At the rev-vdW-DF2 level, HCl adsorbed on N-precovered Mo(110) with 8.0 N atoms per nm² (A = 1.12 nm²) (remark: an adsorbed state may be short-lived) shows a Cl-H bond length within the adsorbate of 1.32 Å. At the rev-vdW-DF2 level, HCl adsorbed on Si-terminated t-WSi2(112) shows a Cl-H bond length within the adsorbate of 1.31 Å. According to rev-vdW-DF2, adsorbed HCl on the Si-terminated (111) surface of CoSi2 at a preadsorbed Si coverage of 16.1 atoms nm⁻² (A = 1.12 nm²) has a Cl-H bond length within the adsorbate of 1.32 Å. At the rev-vdW-DF2 level, HCl adsorbed on (112)-oriented, Si-terminated tetragonal MoSi2 after prior adsorption of 4.8 Cl atoms/nm² (A = 1.24 nm²) shows a Cl-H bond length within the adsorbate of 1.31 Å.